Simulation summary

Calculations on Ca4 F2 O3 in No. 12 with DFT-HSE06 yield a smallest interatomic separation of 2.277 angstrom.

With DFT-r2SCAN, we obtain for C40 niobium disilicide an average DOS within approximately ±0.4 eV of the Fermi level of 0.304 states/eV per atom.

With DFT-r2SCAN, we obtain for Ag2 Au1 Cu3 Zn8 in No. 6 a volume per atom of 15.0 Å³ per atom.

With mTASK, we obtain for Al3 As1 P2 S3 Zn3 in No. 8 a hole effective mass (harmonic mean over directions) of 0.401 mₑ.

Calculations on Ag2 Al1 Cu1 Se4 in No. 82 with DFT (LDA) yield an average DOS within approximately ±0.4 eV of the Fermi level of 0.610 states/eV per atom.

With DFT-PBEsol, we obtain for Ag1 Ba2 Cu1 Sb2 Sr2 in No. 115 a threshold energy for strong absorption (10 per micrometer) of 0.510 eV, a power reflection coefficient at 589 nm of 44.92 %, a refractive index at 589 nm of 3.500, a 589 nm extinction coefficient of 2.273, a refractive index at 193 nm of 0.882 and a 193 nm extinction coefficient of 1.592.

With DFT-r2SCAN, we obtain for a neutral calcium antisite on the barium site (Ca(Ba)) in Ba1 Ca1 Mn1 Te3 in No. 63 (relative to the pure elements, supercell of 36 atoms) (remark: not the ground state) an E_form of 1.11 eV.

With DFT-HSE06, we obtain for vanadium incorporated on the titanium sublattice in As2 Nb1 Si2 Ti1 in No. 99 (substitution level 1/4) a ΔE_sub of 0.64 eV.

With DFT-HSE06, we obtain for Li4UO5 in I4/m a theoretical maximum gap around the Fermi energy of 4.031 eV and a theoretical HOMO-LUMO energy gap ΔE_HL of 4.031 eV.

Calculations on AlB2-type gadolinium diboride with TASK yield an average DOS within approximately ±0.2 eV of the Fermi level of 0.327 states/eV per atom, an average band velocity magnitude at E_F of 5.481 10⁵ m/s, a spin polarisation of the electronic states near the Fermi level of -37.97 % and a largest atomic spin magnetic moment of 6.953 Bohr magnetons.

Calculations on tellurium incorporated on the selenium sublattice (Te(Se)) (next to 4 Ca) in Ba1 Ca2 Mg1 Se4 in No. 63 (substitution level 1/16) with DFT-HSE06 yield a theoretical maximum gap around the Fermi energy of 2.659 eV and a theoretical HOMO-LUMO energy gap ΔE_HL of 2.659 eV.

Calculations on Ir1 Ru3 in No. 187 with r2SCAN+SOC yield an average DOS within approximately ±0.4 eV of the Fermi level of 0.813 states/eV per atom.